Computed values

Crystal & Space group & System & Method & Remark & Result \\
\hline
δ′-Ti$_2$N & - & Sb at the Ti position, sublattice concentration 1/20 & DFT (r2SCAN) & - & D(E) averaged from about 0.4 eV below to about 0.4 eV above E$_F$ 0.528 states/eV per atom \\
1T-PtSe2 & P-3m1 & Mg substituting for Pt, 16.7% Mg & HSE12s & - & D(E) averaged from about 0.4 eV below to about 0.4 eV above E$_F$ 0.246 states/eV per atom \\
Rb$_4$CaBr$_6$ & R-3c & neutral Rb monovacancy (6-fold site), simulation box of 44 atoms & DFT (PBEsol) & - & M$_{tot}$ per cell 0.999 μB; highest spin moment of any atom 0.058 μB \\
W$_2$TiVO$_8$ & Imm2 & - & DFT (PBEsol) & - & D(E) averaged from about 0.4 eV below to about 0.4 eV above E$_F$ 0.509 states/eV per atom \\
FeCo$_5$Al$_6$ & Cmmm & neutral Fe on the Co site (site 2 of 3), simulation box of 36 atoms & DFT (PBEsol) & - & mean outward relaxation of the nearest neighbours around the defect -0.012 Å; largest displacement of a host atom 0.017 Å \\
Sr3Au4Cu2 & C2/m & neutral Cu vacancy, 27-atom cell & DFT (PBEsol) & - & D(E) averaged from about 0.4 eV below to about 0.4 eV above E$_F$ 0.386 states/eV per atom \\
Ba$_2$BiTaO$_6$ & R-3 & Pd at the Bi position, sublattice concentration 1/4 & DFT (PBEsol) & doubtful & M$_{tot}$ per cell 0.388 μB; highest spin moment of any atom 0.240 μB \\
RhAsS & P213 & (001) surface, 5.8 Å film & r2SCAN+D3(BJ) & - & surface energy 1.4 J m-2 \\
Pb$_2$CdO$_2$I$_2$ & - & two-dimensional structure & DFT (LDA) & - & theoretical widest gap in the density of states around E$_F$ 2.376 eV; theoretical gap between the highest occupied and lowest unoccupied levels 2.376 eV \\
Nb$_3$Cr & Fm-3m & - & LAK & - & D(E) averaged from about 0.4 eV below to about 0.4 eV above E$_F$ 1.170 states/eV per atom \\
Sr3PtSn3 & P-1 & Ge substituting for Sn (next to 1 Pt and 1 Sn), 1 in 12 & r2SCAN+D3(BJ)-ATM & doubtful: it includes the strain energy of another functional's geometry & energy of substitution 0.2 eV \\
(110)-oriented FeCo$_2$Pt$_5$Ni$_2$ surface & P4/mmm & 3.8 Å thick & hybrid DFT (HSE06) & doubtful: the cells may be in different spin or electronic states, so their differences needn't come from the stated change & net spin moment 1.2 Bohr magnetons per atom \\